Q: What does DFT-r2SCAN give for triclinic ordered Rb0.375K0.625NbN2 in #2?
A: The E_form is -1.00 eV atom⁻¹.

Task: estimate the DFT-r2SCAN result for orthorhombic DyNiGe2 in #71 (remark: 4f moments left out).
Answer: magnetic moment 0.00 μB per atom

Q: What does HSE (32% exact exchange) with Kumagai-Oba charge correction give for Sn in Al36Ga12N48 at +1.5% strain?
A: The (+/−) transition level depth is 0.528 eV, the U value of the defect is -0.127 eV and the optical ionization energy is 1.88 eV.

Task: estimate the HSE06 with charge correction, and PBE+U band edges corrected to HSE06 result for Al15Ga18In3N36:Mg.
Answer: defect level above the VBM 0.4206 eV and photoluminescence (PL) transition energy 2.90 eV